Simulation summary

With r²SCAN, we obtain for Li1 O6 Pu2 Rb3 (C2/m, #12) an E_above_hull of 43 meV per atom, an E_coh of 4.79 eV/atom, a ρ_calc of 6.86 g/cm3 and a formation energy E_f calculated with spin–orbit coupling (SOC) of -2.536 eV/atom.
Calculations on Al1 La2 Pd2 (P4/mbm, #127) with r²SCAN yield an average Bader volume of La of 22.3 Å^3, an average Bader volume of Pd of 25.2 Å^3 and an average Bader volume of Al of 24.5 Å^3.
Calculations on Cd1 Co1 F6 Tl2 (R-3m, #166) with r2SCAN+U yield a V/N of 15.5 Å^3/atom.
Calculations on Ca2Pd4Ga3Al (P-4m2) with r²SCAN (remark: metallic, and in good metals electrons carry most of the heat) yield a Pugh's ductility index (B/G) of 4.17, a longitudinal speed of sound of 4.37 km s⁻¹, a speed of sound (transverse waves) of 1.86 km s⁻¹, a mean sound velocity v_m of 2.11 km s⁻¹, a Debye characteristic temperature of 236 K and an amorphous limit of the lattice thermal conductivity of 0.64 W/mK.
Calculations on Eu1 O4 Sb1 (P2_1/c, #14) with r2SCAN shifted to the HSE06 gap yield a n_∞ of 1.93, a clamped-ion dielectric permittivity ε(∞) of 3.73, a real refractive index (589 nm) of 1.97, a long-wavelength birefringence of 0.069, a Δn at 589 nm of 0.080 and an Abbe's number of 29.
Calculations on Cl6 Co1 Mg2 (P-31m, #162) with r2SCAN+U+rVV10 yield an E_above_hull of 2 meV per atom and a ρ_calc of 2.73 g/cm3.
With r²SCAN, we obtain for Cu1 Hf1 Sn1 Zn1 (Pmmm, #47) (remark: metallic, and in good metals electrons carry most of the heat) a Pugh's ductility index (B/G) of 1.82, a longitudinal speed of sound of 4.45 km s⁻¹, a speed of sound (transverse waves) of 2.51 km s⁻¹, a mean sound velocity v_m of 2.79 km s⁻¹, a Debye characteristic temperature of 322 K and an amorphous limit of the lattice thermal conductivity of 0.79 W/mK.
With r2SCAN+rVV10 shifted to the HSE06 gap, we obtain for Na2C6O4Br2·4H2O (P-1, #2) a calculated offset of the absorption onset above the band gap of 0.03 eV, a photon energy hν at the 10 per micron onset of direct absorption of 3.28 eV, an absorption coefficient at 589 nm from direct transitions of 0.00 per μm and a η_max of an ideal 0.5 μm thick solar cell (direct transitions only) of 9.3 %.